## monoclinic ZrO2 (P21/c), Ga on Zr's site next to Ta on Zr's site, charge -1, spin 1/2, about C1 symmetry, nucleus: Ta with 7 O at 2.02 to 2.22 Å, part of the defect and with the most spin
HSE06 results
remark: transition-metal guests' couplings missed their lab check; the orbital term is left out, and may be large; the isotropic part lacks core polarization; in a test radical the isotropic part was over 25% off the all-electron value
axial component b of the ¹⁸¹Ta hyperfine tensor (A∥ = A_iso + 2b): 72.6 MHz